* UPdGa intermetallic [No. 157], neutral missing Pd atom (next to 6 Ga and 3 U), calculated in a cell of 27 atoms: DFT-PBEsol mean outward relaxation of the nearest neighbours around the defect -0.094 angstrom, largest host-atom relaxation distance 0.200 angstrom
* Nb14PtSn [Cmmm], neutral Nb vacancy (site 3 of 6), 32-atom cell: DFT (r2SCAN) mean outward relaxation of the nearest neighbours around the defect -0.014 angstrom, largest host-atom relaxation distance 0.059 angstrom
* Ca2YCu9 [C2/m], neutral Cu vacancy (site 2 of 3), 36-atom cell: DFT (r2SCAN) mean outward relaxation of the nearest neighbours around the defect -0.036 angstrom, largest host-atom relaxation distance 0.135 angstrom
* InGaAlSb3 (indium gallium aluminum antimonide) [No. 156], neutral missing In atom (site 2 of 2), calculated in a cell of 36 atoms: DFT (r2SCAN) mean outward relaxation of the nearest neighbours around the defect -0.412 angstrom, largest host-atom relaxation distance 0.489 angstrom